Computed values

- W6C5 [C2/m], (010) surface, 13.7 Å film: PET-MAD-S 1.6 (machine-learned potential) surface energy 2.9 J/m2
- YAl2Ge2 [P-3m1, #164], substitutional Bi on the Ge site, 1/12 substitution: r²SCAN substitution energy 1.5 eV
- ordered Mg0.5Zn0.5Cl2, substitutional Cu on the Zn site in a sheet, 16.7% Cu substitution: GGA-PBE net spin moment of the cell 1 μB, largest spin moment on one atom 0.529 μB
- MnAu2 [I4/mmm], (001) surface, 17.4 Å film: r²SCAN net magnetic moment 1.5 μB/atom